First-principles data

According to DFT (LDA), monoclinic GeBiSbTe4 (space group P2) has a formation energy from the elements of -0.03 eV atom⁻¹.

According to PET-OMat-S (machine-learned potential), orthorhombic NiRu (space group Pmm2) has a formation energy from the elements of 0.10 eV atom⁻¹.

According to DFT (LDA), trigonal Re2S3Te (space group P3m1) (remark: doubtful: it includes the strain energy of another functional's geometry) has a formation energy from the elements of -0.30 eV atom⁻¹.

In experiments on NbN (phase not stated), the formation enthalpy is -1.22 eV/atom (298 K). At the revPBE level, NbN (space group P63mc) (remark: doubtful: it includes the strain energy of another functional's geometry) shows a formation energy from the elements of -0.66 eV atom⁻¹.

According to DFT-PBE, trigonal HgZnS2 (space group P3m1) has a formation energy from the elements of -0.42 eV atom⁻¹.

As measured, CuS (covellite, P63/mmc) has a formation enthalpy of -53.1 kJ/mol, or -0.275 eV/atom (298.15 K). At the SevenNet-l3i5 (machine-learned potential) level, cubic CuS (space group F-43m) shows a formation energy from the elements of -0.19 eV atom⁻¹.

At the DFT-r2SCAN level, trigonal Au3Cu5Sn8 (space group P-3m1) (remark: doubtful: it includes the strain energy of another functional's geometry) shows a formation energy from the elements of -0.06 eV atom⁻¹.

At the DFT-PBEsol level, Ta2GeC (space group P-4m2) shows a formation energy from the elements of 0.34 eV atom⁻¹.

At the PET-OMAD-S (machine-learned potential) level, tetragonal Pb2SeS (space group P4mm) (remark: doubtful: it includes the strain energy of another functional's geometry) shows a formation energy from the elements of -0.53 eV atom⁻¹.

According to DFT-r2SCAN, orthorhombic TiNbSi2 (space group Immm) has a formation energy from the elements of -0.46 eV atom⁻¹.

According to DFT-PBE, cubic In3GaSb4 (space group P-43m) has a formation energy from the elements of -0.12 eV atom⁻¹.

According to SCAN, orthorhombic HfVW2Si4 (space group Pmm2) (remark: doubtful: it includes the strain energy of another functional's geometry) has a formation energy from the elements of -0.10 eV atom⁻¹.